Computed values

r2SCAN+D3(BJ) gives Se substituting for Te in V3Te2 (space group I4/mmm) (1 in 10) a substitution energy of -0.82 eV.
optPBE-vdW predicts that a substitutional Au impurity at the Hf site in NaCl-type HfC (site fraction 1/16) has a substitution energy of 7.05 eV.
hybrid DFT (HSE06) gives N substituting for O (site 2 of 2) in TiSn2O6 (space group P42/mnm) (1 in 24) a substitution energy of 4.78 eV.
MS0 predicts that a substitutional In impurity at the Zn site in HfCu4Zn4 (space group #139) (site fraction 1/12) (remark: doubtful: it includes the strain energy of another functional's geometry) has a substitution energy of 0.37 eV.
DFT (r2SCAN) predicts that Au substituting for Hf in HfNi2Si2 (space group I4/mmm) (1 in 5) has a substitution energy of 4.17 eV.
DFT (r2SCAN) gives a substitutional vanadium impurity at the Ta site in TaFe (space group #221) (site fraction 1/16) (remark: doubtful) a substitution energy of 0.24 eV.
SG4 gives a substitutional Sc impurity at the Pt site in Cu3Au-type PtCu3 (site fraction 1/8) (remark: doubtful: it includes the strain energy of another functional's geometry) a substitution energy of -0.05 eV.
DFT (PBEsol) gives a substitutional Se impurity at the S site (next to 1 Mg and 3 Zn) in ordered Mg0.25Zn0.75S0.5Te0.5 (space group #6) (site fraction 1/8) a substitution energy of 0.25 eV.
r2SCAN+rVV10 gives a substitutional Sb impurity at the Te site in ordered WSe1.5Te0.5 (space group #25) (site fraction 1/4) a substitution energy of 1.37 eV.
DFT (PBEsol) gives a substitutional Ge impurity at the Mg site in hexagonal MgB2 (site fraction 1/8) a substitution energy of 1.83 eV.
PET-OMat-S (machine-learned potential) predicts that As substituting for Te (3-fold site) in AgInZrTe3 (space group P-1) (1 in 18) has a substitution energy of 0.63 eV.
DFT (PBEsol) gives a substitutional Sr impurity at the Ca site in CaMnF6 (space group #149) (site fraction 1/6) a substitution energy of -0.07 eV.
DFT-LDA predicts that a substitutional Te impurity at the Sb site in ordered YAs0.75Sb0.25 (space group #65) (site fraction 1/4) (remark: doubtful: it includes the strain energy of another functional's geometry) has a substitution energy of -1.09 eV.
DFT (PBEsol) predicts that a substitutional Cl impurity at the Se site (site 2 of 2) in ordered ZnS0.25Se0.25Te0.5 (space group #160) (site fraction 1/6) has a substitution energy of 1.07 eV.
TM predicts that Pb substituting for Ta in HfZrTaSi6 (space group P2) (1 in 4) (remark: doubtful: it includes the strain energy of another functional's geometry) has a substitution energy of 4.83 eV.
hybrid DFT (HSE06) gives a substitutional Cl impurity at the Se site in Ga2Se2Te (space group #109) (site fraction 1/12) (remark: doubtful: it includes the strain energy of another functional's geometry) a substitution energy of 1.17 eV.